Computed values

Crystal & System & Method & Remark & Result \\
\hline
1T-PtSe2-monolayer-supported Pt6 cluster & lowest-energy structure found, unreacted with the surface & HSE06+D3(BJ)//r2SCAN+rVV10 & the same calculation in r2SCAN+rVV10 missed its lab check; rests on an intact structure that is metastable against reacting with the surface & per-atom dissociation energy of the supported cluster into isolated adatoms 1.05 eV; average binding energy per atom of the supported cluster, free-atom reference (positive = bound) 3.96 eV; energy required to break up into separate 4- and 2-atom clusters on the surface 2.14 eV \\
3-atom rhenium nucleus on the surface of monolayer WS2 & lowest-energy structure found, unreacted with the surface & rev-vdW-DF2 & the same calculation in r2SCAN+rVV10 missed its lab check; the intact adatom is only metastable; rests on an intact structure that is metastable against reacting with the surface & per-atom dissociation energy of the supported cluster into isolated adatoms 2.56 eV; E_(N−1) + E1 − EN (adsorbed clusters and isolated adatom) 4.10 eV \\
Al_3 cluster on Mo(110) with a 1/2 ML (2×1) O overlayer in threefold hollows & most stable structure found, including reactions with the surface & PBEsol & the same calculation in r2SCAN+rVV10 missed its lab check; it reacts with the surface, and a lower structure may well be missing & per-atom dissociation energy of the supported cluster into isolated adatoms 0.61 eV; E/atom above the bulk metal -0.27 eV; average binding energy per atom of the supported cluster, free-atom reference (positive = bound) 4.08 eV \\
Mn3/Ag(111) & lowest-energy structure found, unreacted with the surface & PBEsol & the same calculation in r2SCAN+rVV10 missed its lab check; a cluster changed between flat and heaped in this method & per-atom dissociation energy of the supported cluster into isolated adatoms 0.38 eV; E_(N−1) + E1 − EN (adsorbed clusters and isolated adatom) 0.90 eV; average binding energy per atom of the supported cluster, free-atom reference (positive = bound) 2.68 eV \\
a 5-atom Sn cluster on β-Si3N4(10-10) with 4.5 NH2 and 4.5 NH per nm² & lowest form found, unreacted with the surface & rev-vdW-DF2 & the same calculation in r2SCAN+rVV10 missed its lab check; may include a change of the surface itself & per-atom dissociation energy of the supported cluster into isolated adatoms 1.41 eV; E_(N−1) + E1 − EN (adsorbed clusters and isolated adatom) 1.89 eV \\
Fe_5/m-HfO2(-111) with 2.3 terminal OH/nm² and 2.3 bridging OH/nm² & lowest-energy structure found, unreacted with the surface & rev-vdW-DF2 & the same calculation in r2SCAN+rVV10 missed its lab check; rests on an intact structure that is metastable against reacting with the surface & per-atom dissociation energy of the supported cluster into isolated adatoms 1.35 eV; E_(N−1) + E1 − EN (adsorbed clusters and isolated adatom) 1.88 eV; E/atom above the bulk metal 1.87 eV; average binding energy per atom of the supported cluster, free-atom reference (positive = bound) 3.17 eV; energy required to break up into separate 3- and 2-atom clusters on the surface 2.01 eV \\
a 3-atom Nb cluster on monolayer MoSe2 & lowest form found, unreacted with the surface & rev-vdW-DF2 & the same calculation in r2SCAN+rVV10 missed its lab check; the program warned about an electronic state & per-atom dissociation energy of the supported cluster into isolated adatoms 1.91 eV; E/atom above the bulk metal 2.99 eV; average binding energy per atom of the supported cluster, free-atom reference (positive = bound) 4.36 eV \\
Co2/H-Si(111), with one H on every top Si atom & most stable structure found, including reactions with the surface & rev-vdW-DF2 & the same calculation in r2SCAN+rVV10 missed its lab check; an atom lies within the surface; the lowest form lies wholly beneath the top layer; it reacts with the surface, and a lower structure may well be missing & per-atom dissociation energy of the supported cluster into isolated adatoms 0.26 eV; E/atom above the bulk metal 1.33 eV \\
a 4-atom Nb cluster on bare ZrN(100) & lowest form found, unreacted with the surface & PBEsol & the same calculation in r2SCAN+rVV10 missed its lab check & per-atom dissociation energy of the supported cluster into isolated adatoms 1.76 eV; E_(N−1) + E1 − EN (adsorbed clusters and isolated adatom) 3.32 eV; E/atom above the bulk metal 1.39 eV; energy required to break up into separate 2- and 2-atom clusters on the surface 2.44 eV \\
In4/Pt(111) & lowest-energy structure found, unreacted with the surface & PBEsol & the same calculation in r2SCAN+rVV10 missed its lab check & per-atom dissociation energy of the supported cluster into isolated adatoms -0.10 eV; E_(N−1) + E1 − EN (adsorbed clusters and isolated adatom) -0.18 eV; average binding energy per atom of the supported cluster, free-atom reference (positive = bound) 3.95 eV; energy required to break up into separate 2- and 2-atom clusters on the surface -0.20 eV \\
Zn_2 cluster on the clean GaAs(110) surface & lowest-energy structure found, unreacted with the surface & HSE06+D3(BJ)//r2SCAN+rVV10 & the same calculation in r2SCAN+rVV10 missed its lab check & per-atom dissociation energy of the supported cluster into isolated adatoms -0.06 eV; E_(N−1) + E1 − EN (adsorbed clusters and isolated adatom) -0.11 eV; average binding energy per atom of the supported cluster, free-atom reference (positive = bound) 0.93 eV \\
cluster of 2 copper atoms on the bare (001) face of C54 TiSi2 & most stable structure found, including reactions with the surface & RPBE & the same calculation in r2SCAN+rVV10 missed its lab check; may include a change of the surface itself; it reacts with the surface, and a lower structure may well be missing; the thin slab distorts; the surface is metastable, as it has a lower form & per-atom dissociation energy of the supported cluster into isolated adatoms -0.12 eV \\